Q: What does PBEsol on HSE06 geometries give for Cu substituting for Zn (Cu_Zn) in wurtzite zinc monoxide (space group No. 186) (charge +1, spin 1, about C1 symmetry, nucleus: Zn with 4 O at 1.95 to 2.04 Å, 3.21 Å from the atom with the most spin) (remark: the isotropic part lacks core polarization)?
A: The ⁶⁷Zn isotropic hyperfine interaction A_iso is -2.62 MHz and the ⁶⁷Zn dipolar hyperfine coupling T (A∥ = a_iso + 2T) is 0.70 MHz.

Q: What does LDA give for t-phase ZrO2 (space group P42/nmc) (clamped to the polar phase's (101) plane at -1% biaxial strain, in its own lowest orientation) (remark: not checked against measurements)?
A: The average high-frequency dielectric constant ε_∞ is 5.59.

Q: What does HSE06 give for P substituting for As (P_As) in zinc-blende indium monoarsenide (space group No. 216) (with the pure elements as reservoirs) (remark: not checked against measurements)?
A: The midgap formation energy is 0.04 eV, the stable charge state q at midgap E_F is 0.00 e and the ΔE_f(q = 0) with the Fermi energy at the VBM is 0.04 eV.

Q: What does HSE06 ΔSCF on r2SCAN+rVV10 geometries give for a surface Al atom (bonded to 3 N, and to Ru of the adsorbate; 0.2 Å below the adsorbate-free surface's top heavy atom; one of 2 alike) beside intact adsorbed RuCp2 on bare AlN(10-10) surface (coverage 1.08 per nm²) (remark: its lab check passed, but had no case like this; partly dissociated, with a bond stretched by over 18%; its calibration, in a metal, may not carry over)?
A: The Al 2p3/2 BE (vs. E_vac of the adsorbate-free surface, one-point calibration to experiment) is 78.24 eV.

Q: What does RPBE-D3//r2SCAN+rVV10 give for AlMe2Cl adsorbed on bare rutile TiO2(110) (coverage 0.87 per nm², intact) (remark: not checked against measurements; depends on the slab's thickness; counts from the monomer, though the vapour can be largely dimers)?
A: The energy of adsorption, negative when adsorption is favorable is -1.73 eV.

Q: What does r2SCAN+rVV10 give for one HF molecule in carbon-bridged OSG (SiCOH) with bridging CH2:O = 1:3 (model Si32C16O48H32) (at one cell's bottleneck, in a ring of 7 Si, 1 C and 6 O atoms, centred 2 Å from the nearest atom of the undisturbed glass, closest contact H to O 1.45 Å) (remark: the glass is a bond-switching model)?
A: The length of the diffusive jump over the energy barrier is 3.8 Å, the maximum net host-atom displacement Δr_max for the jump is 0.5 Å, the migration energy E_m for that individual jump from its shallower side, computed with coarser settings is 0.61 eV and the diffusion barrier of that individual hop from its more stable site, with coarser settings is 0.62 eV.

Q: What does HSE06 on r2SCAN geometries give for an In atom (bonded to 5 O at 2.08 to 2.17 Å) in amorphous form of In2O3 (defect-free, quenched sample 2) (remark: such values missed their lab check, which had only other elements; a learned potential made the glass)?
A: The ¹¹⁵In quadrupole coupling C_Q (eQV_zz/h) is 214 MHz.

Q: What does transition-state theory on r2SCAN+rVV10 give for the reaction phenol → OPh* + H* (by O-H scission) on clean (110) facet of Mo (1.12 nm² cell, gas at 10 Pa) (remark: this method missed its lab check on sticking probabilities)?
A: The Arrhenius activation energy of the surface reaction starting from the adsorbed state at 250 °C is 0.22 eV, the log10 of the prefactor of the reaction from the adsorbed state in s⁻¹ at 250 °C is 12.9, the log10 k_fwd (k_fwd in s⁻¹, adsorbed reactant) at 250 °C is 10.8, the log10 of the back-reaction rate constant in s⁻¹ at 250 °C is -1.3 and the log10 of the reactive sticking probability at 250 °C is 0.0.